Simulation summary

Q: What does r²SCAN give for Sc_Sr (site 2 of 3) in FeMn₂O₉Sr₃ [No. 156] (1 out of 9)?
A: The ΔE_sub is -1.31 eV.

Q: What does r2SCAN+SOC give for Pd_Pt in Bi₂Pt₃Se₂ [No. 199] (1 out of 12)?
A: The electronic density of states near the Fermi level (within about 0.4 eV) is 0.298 states/eV per atom.

Experiment gives Se (P3121) a band gap of 1.74 eV (hexagonal, 300 K).
Q: What does HSE give for trigonal selenium?
A: The theoretical largest eigenvalue gap in the neighborhood of the Fermi level is 1.573 eV and the theoretical HOMO-LUMO gap is 1.573 eV.

Task: estimate the r2SCAN+SOC result for Cd_Hg in Hg₂Rh [No. 123] (1 out of 16) (remark: doubtful: it includes the strain energy of another functional's geometry).
Answer: ΔE_sub -0.21 eV

Task: estimate the MACE-MPA-0 (machine-learned potential) result for Co₉Nb₂Ta [No. 166].
Answer: formation enthalpy -0.17 eV atom⁻¹

Q: What does r²SCAN give for Mo substituting for Mg in Mg2SiO4 [Fd-3m] (1 in 16)?
A: The ΔE_sub is 5.06 eV.

Task: estimate the vdW-DF2 result for NbNiP₂ [No. 194].
Answer: electronic density of states near the Fermi level (within about 0.2 eV) 0.426 states/eV per atom

Task: estimate the r²SCAN result for the (010) surface of ordered InAs₀.₂Sb₀.₈ [No. 8] (9.1 Å thick film).
Answer: specific surface energy 0.44 J/m²

Q: What does HSEsol give for the (100) surface of Ga₃PtSr [No. 63] (12.6 Å thick film)?
A: The theoretical VBM–CBM gap is 0.00 eV.

Task: estimate the SCAN+rVV10 result for In3GaAl2As5P [Cm].
Answer: CBM effective mass 0.06 m0

Task: estimate the HSE result for neutral V_O in NOZr₆ [No. 163] (32-atom host supercell, chemical potentials taken from the elemental phases) (remark: doubtful: it includes the strain energy of another functional's geometry).
Answer: E_form 6.00 eV

Q: What does PET-OMAD-S (machine-learned potential) give for the (001) surface of HgKS [No. 12] (21.3 Å thick film)?
A: The specific surface energy is 0.15 J/m².

Task: estimate the mBEEF result for As substituting for Si (site 2 of 3) in V3CoNi2Si3 [P3m1] (1 in 12) (remark: doubtful).
Answer: electronic density of states near the Fermi level (within about 0.4 eV) 0.580 states/eV per atom, spin polarization near the Fermi level -1.91 %, cell spin magnetic moment 10.39 μ_B and max. atomic spin moment m_s 1.762 μ_B

Q: What does PET-MAD-S 1.6 (machine-learned potential) give for Hg_Al in AlAs₃Ga₃P [No. 25] (1 out of 4)?
A: The ΔE_sub is 1.81 eV.

Task: estimate the vdW-DF2 result for neutral V_Si (site 2 of 3) in Al₆Au₂Ba₂Si₃ [No. 107] (cell size N_atoms = 26).
Answer: electronic density of states near the Fermi level (within about 0.4 eV) 0.295 states/eV per atom

Task: estimate the GGA-PBEsol result for the (100) surface of AgAlHg₂S₄ [No. 121] (8.6 Å thick film).
Answer: theoretical VBM–CBM gap 1.53 eV